Simulation summary

Formula; Symmetry; System; measured; Functional; Calculated bandgap [eV]
ordered Ge0.5Si0.5O2; Cmmm, orthorhombic; -; -; HSE06; 5.10
LiPtAl2; Fm-3m; -; -; WC; 0.00
ordered Sn0.25Si0.75O2; P-4m2, tetragonal; at 6 GPa; -; PBEsol; 3.91
GaN; P63/mmc, hexagonal; -; GaN (P63mc): band gap 3.44 eV (direct); HSE06@PBE; 2.20
BaTaAu4Al4; P4mm, tetragonal; -; -; LDA; 0.00
rock-salt AgCl; Fm-3m; +1.6% uniaxial strain along [001], other dimensions held; unstrained AgCl (Fm-3m): band gap 3.25 eV (indirect); GW (G₀W₀@PBE); 2.37
MoSSe; -; 2D form, +2% biaxial strain in its plane; -; HSE06@PBE; 1.99
Mg5ZnS5Se; P2, monoclinic; -; -; HSE06; 4.11